[DFT (PBEsol)] Ba1 Pd1 S2 [Cmcm], under biaxial strain of -1% in the (001) plane: ΔE vs. the undeformed cell = 1.854 meV per atom, average in-plane normal stress (+ tensile, − compressive) = -1.144 GPa